r2SCAN run on K2W2O7 (P21/c) finished: shear elastic modulus = 32 GPa, tensile modulus = 82 GPa
r2SCAN+rVV10 run on Sr3GaP3 (Cmce) finished: shear elastic modulus = 30 GPa, tensile modulus = 75 GPa
r2SCAN run on Pt4Si (P4/nmm) finished: shear elastic modulus = 72 GPa, tensile modulus = 197 GPa
r2SCAN+rVV10 run on Dy3Pd2In3 (Cmcm) finished: shear elastic modulus = 23 GPa, tensile modulus = 63 GPa
r2SCAN+rVV10 run on TiAsTe (Immm) finished: shear elastic modulus = 73 GPa, tensile modulus = 173 GPa
r2SCAN run on SrMg2F6 (P-31m) finished: shear elastic modulus = 34 GPa, tensile modulus = 87 GPa
r2SCAN run on YCo3B2 (P6/mmm) finished: shear elastic modulus = 139 GPa, tensile modulus = 340 GPa
r2SCAN run on TlNbO4 (P2/c) finished: shear elastic modulus = 49 GPa, tensile modulus = 132 GPa
r2SCAN+rVV10 run on SrCaTi2O6 (Cmcm) finished: shear elastic modulus = 110 GPa, tensile modulus = 278 GPa
r2SCAN+rVV10 run on Cs2NaSbCl6 double perovskite finished: shear elastic modulus = 13 GPa, tensile modulus = 34 GPa
r2SCAN run on Y2IrGe (Amm2) finished: shear elastic modulus = 36 GPa, tensile modulus = 97 GPa
r2SCAN run on GdNi3 (R-3m) finished: shear elastic modulus = 58 GPa, tensile modulus = 154 GPa
r2SCAN run on Sr2AlNbO6 (Fm-3m) finished: shear elastic modulus = 115 GPa, tensile modulus = 286 GPa
r2SCAN run on Dy2PdCu (P21/m) finished: shear elastic modulus = 27 GPa, tensile modulus = 72 GPa
r2SCAN run on Zr2TaC2 (C2/c) finished: shear elastic modulus = 130 GPa, tensile modulus = 318 GPa
r2SCAN+rVV10 run on RbDy2Cl7 (Pnma) finished: shear elastic modulus = 9 GPa, tensile modulus = 24 GPa
r2SCAN run on CaPt6P2 (Pa-3) finished: shear elastic modulus = 49 GPa, tensile modulus = 134 GPa
r2SCAN run on LaCuTeS (P21/c) finished: shear elastic modulus = 34 GPa, tensile modulus = 88 GPa
r2SCAN run on UTiNb2O10 (Fddd) finished: shear elastic modulus = 50 GPa, tensile modulus = 131 GPa
r2SCAN run on CaTaN2 (R-3m) finished: shear elastic modulus = 158 GPa, tensile modulus = 381 GPa
r2SCAN run on Y3Mg2CrS8 (R-3m) finished: shear elastic modulus = 27 GPa, tensile modulus = 72 GPa
r2SCAN run on Sc2GeO5 (Amm2) finished: shear elastic modulus = 68 GPa, tensile modulus = 181 GPa
r2SCAN+rVV10 run on Cu7Ag3 (P4/mmm) finished: shear elastic modulus = 30 GPa, tensile modulus = 85 GPa
r2SCAN+rVV10 run on SiSe (P21/c) finished: shear elastic modulus = 19 GPa, tensile modulus = 46 GPa